Calculated properties

RPBE at r2SCAN's lattice predicts that the (V_O + Si_Y) complex in cubic yttrium(III) oxide (Ia-3, cubic) (charge +2, C1 symmetry, local vibrational mode: the 2nd highest of 4) (remark: its lab check passed, but had no case like this) has a vibrational frequency in the harmonic approximation of 761 cm⁻¹.
r2SCAN ΔSCF on r2SCAN+rVV10 geometries gives a C atom (in C2H6N; bonded to 3 H and N; one of 2 alike) of the adsorbed product of the step Zr(NMe2)4 → Zr(NMe2)3* + NMe2* on bare wurtzite ZnO(10-10) (coverage 0.75 per nm²) (remark: not checked against measurements; the product may have lower forms) a ΔEB(C 1s) referenced to the mean of 8 C atoms bonded to 3 H and N in gas-phase TDMAZ of -0.68 eV, an initial-state part of the C 1s shift (relative to C bonded to 3 H and N in gaseous Zr(NMe2)4, a mean over 8 such atoms) of 0.44 eV and a ΔEFS(C 1s) relative to C bonded to 3 H and N in gaseous Zr(NMe2)4, averaged over 8 such atoms of -1.12 eV.
r2SCAN+rVV10 on r2SCAN geometries gives interstitial Mg in amorphous Si4O5N2 (charge state 0, averaged over cells) (remark: not checked against measurements; a learned potential made the glass; a lower path may be missing) a ΔE‡ for 10 Å migration from the lowest-energy site of 2.54 eV.
r²SCAN gives the (Ta_Hf + C_O) complex in ordered Hf0.5Zr0.5O2 (Pc, monoclinic) (polar orthorhombic polymorph, (001) planes occupied alternately by hafnium and zirconium, defect of net charge -3 at the oxygen position 2.13 to 2.25 Å from 2 Hf and 2.13 to 2.26 Å from 2 Zr) an average net Bader charge of 2 oxygen atoms at a distance of 2.2 Å from the defect centre of -1.33 e, a Bader charge on a single Zr atom at 2.6 Å from the defect centre of 2.53 e, a Bader charge on a single Hf atom at 2.6 Å from the defect centre of 2.52 e, a mean net Bader charge of 2 oxygen atoms located 2.7 Å from the center of the defect (algebraically lower of 2 site types there) of -1.33 e, a Bader charge of one O atom 2.7 Å from the defect center (higher value of the 2 types at that distance) of -1.28 e and a Bader charge on a single Zr atom at 2.8 Å from the defect centre of 2.54 e.
LAK on r2SCAN geometries gives a Ga atom (bonded to 5 O; 3.84 Å from the defect) at interstitial H (charge +1; as a hydroxyl; nearest metals Ga at 2.4 Å, Ga at 2.4 Å, Ga at 2.8 Å, Ga at 3.0 Å and Ga at 3.3 Å) in am-Ga2O3 (remark: such values missed their lab check; a learned potential made the glass) a C_Q(⁷¹Ga) of -26.8 MHz.
r2SCAN-D4//ωB97X-D3(BJ) gives the product complex for the gas-phase ligand-exchange reaction BHBr2 + AlH3 → BH2Br + AlH2Br (total electron spin 0) (remark: not checked against measurements) a H_rel (298 K, separated reactants as zero) of -238.8 kJ mol⁻¹.
r²SCAN gives InAs (indium(III) arsenide) (F-43m, cubic) (under (111)[11-2] shear, all other stress components relaxed) (remark: on a k-mesh that may miss the band edges) a calculated E_gap (shear strain = 17.5%) of 0.17 eV, a calculated E_gap (shear strain = 21%) of 0.18 eV, a calculated E_gap (shear strain = 24.5%) of 0.18 eV, a calculated E_gap (shear strain = 28%) of 0.00 eV, a calculated E_gap (shear strain = 31.5%) of 0.00 eV and a calculated E_gap (shear strain = 35%) of 0.00 eV.
LAK on r2SCAN geometries predicts that an O atom (bonded to 4 Zn; 2.59 Å from the defect) at an O vacancy with one H 2.3 Å away (charge -1; as H on metal; the missing O was bonded to 1 Ga and 3 Zn; the metals nearest to the vacant site are Zn at 1.3 Å, Ga at 1.5 Å, Zn at 2.0 Å, Zn at 2.4 Å and Zn at 3.5 Å) in amorphous Ga-Zn oxide (Ga:Zn = 1:5) (remark: such values missed their lab check; a learned potential made the glass; metals trap two of the electrons, and in HSE06 such forms are almost never as stable as charge +1) has a ¹⁷O NMR quadrupolar coupling parameter C_Q of 2.81 MHz.